DFT results

[GGA-PBEsol] Cs2Ag2I3Cl3 (Fmm2) (remark: doubtful: the gap is so narrow that the bands may be inverted): electron effective mass = 0.23 m_0